Computed values

A surface O atom (bonded to Si, and to Mo of the adsorbate; 0.4 Å below the adsorbate-free surface's top heavy atom) beside the adsorbed product of the step O-H* + Mo(NtBu)2(NMe2)2 → O-Mo(NtBu)2(NMe2)* + HNMe2 on (101)-oriented α-cristobalite SiO2 with a single-silanol surface concentration of 4.9 × 10¹⁴ cm⁻² (adsorbate coverage of 0.61 per nm²) was studied in r2SCAN ΔSCF on r2SCAN+rVV10 geometries (remark: its lab check passed, but had no case like this; the product may have lower forms), where its O 1s binding energy (referenced to the vacuum level of the adsorbate-free surface, calibrated to one measured line) equals 536.61 eV, its binding energy offset of the oxygen 1s photoemission peak from the substrate's own peak equals -1.36 eV, its initial-state O 1s chemical shift referenced to the substrate signal equals -0.39 eV and its screening component of the substrate-referenced oxygen 1s binding-energy shift equals -0.97 eV.

An O atom (bonded to H and C, and to Hf of the surface) of intact adsorbed hexafluoroacetylacetone (enol) on bare monoclinic HfO2(-111) (coverage 0.76 per nm²) was studied in r2SCAN ΔSCF on r2SCAN+rVV10 geometries (remark: its lab check passed, but had no case like this; at best metastable, as a reacted form is lower), where its O 1s binding energy (referenced to the vacuum level of the adsorbate-free surface, calibrated to one measured line) equals 539.14 eV, its binding energy offset of the oxygen 1s photoemission peak from the substrate's own peak equals 3.66 eV, its initial-state O 1s chemical shift referenced to the substrate signal equals 2.28 eV and its screening component of the substrate-referenced oxygen 1s binding-energy shift equals 1.38 eV.